We ran r²SCAN+rVV10 on a bilayer of H-WSeTe (Se-W-Te from the bottom) with its upper layer shifted 5/12 of the cell's long diagonal from AbA AcA stacking (sites lettered from the bottom, anions in capitals, AbA BaB is at 1/3) (remark: not checked against measurements) and found that its relative energy with respect to AbA BaB stacking is 12.79 meV per unit cell, its interlayer separation measured between the facing planes of atoms is 3.468 angstrom and its potential step (top vacuum minus bottom vacuum) is 1400.0 mV.